Crystal	Space group	Case	Functional	Remark	Mean electron effective mass [m_e]
orthorhombic ordered SnSe0.5Te0.5	Pmn2_1, No. 31	+1.6% uniaxial strain along [100]	DFT-r2SCAN	-	0.22
CdN6	P21/c	on the lattice of ZnN6	rev-vdW-DF2	-	2.15
tetragonal SnHgZn2S4	I-42m, No. 121	-3% biaxial strain in the (001) plane	WC	-	0.36
tetragonal Pb2AlTaO6	P4/mmm, No. 123	-	MS2	doubtful	0.42
tetragonal GeSe2	P4_12_12, No. 92	-	DFT-HSE06	-	0.56
MgBi2O4	C2/m	-	DFT-PBEsol	-	0.69
orthorhombic ScInAl2N4	Cmmm, No. 65	-	DFT-r2SCAN	doubtful	0.34
monoclinic MgGaF5	C2/c, No. 15	-3.6% biaxial strain in the (100) plane	DFT-PBEsol	-	0.56
triclinic C10H10Br2N2	P-1, No. 2	at 1 GPa	EV93	-	2.21
monoclinic Ti4PdPtNi2Si4	Pm, No. 6	-	DFT-HSE06	-	0.99
B3 BeSe	-	-	DFT-r2SCAN	-	0.35
triclinic C18H18Cl2N2O2	P-1, No. 2	-2% biaxial strain in the (010) plane	rVV10	doubtful	2.65
palmierite-type Ba3Nb2O8	R-3m	-	SG4	-	0.44
triclinic C2ClNO	P-1, No. 2	-	HSE06+D3	-	4.32
monoclinic Mg5HgO6	C2/m, No. 12	-	DFT-PBEsol	-	0.29
trigonal Mg6S2SeTe3	P3m1, No. 156	-	DFT-r2SCAN	-	0.26
parawollastonite-type CdSiO3	-	+2% uniaxial strain along [010], other dimensions held	PBEsol+D3	-	0.37
tetragonal CsRbCa2P2	P4mm, No. 99	-	r2SCAN+D3(BJ)	-	0.30
PF5	P4/n	-	r2SCAN+D3(BJ)	-	0.89
CuInSi2O6	R3	+0.5% biaxial strain in the (0001) plane	DFT-HSE06	-	0.36
orthorhombic CsO2Cl	Cmcm, No. 63	-	DFT-r2SCAN	-	0.79
tetragonal SrBaHf2O6	P4/mmm, No. 123	-	MS2	-	0.47
Sr4Li3AgTe4F4	I-42m	-1% uniaxial strain along [110]	DFT-PBEsol	-	0.29
tetragonal MgB2O4	I4/m, No. 87	-	r2SCAN+D3(BJ)	-	0.62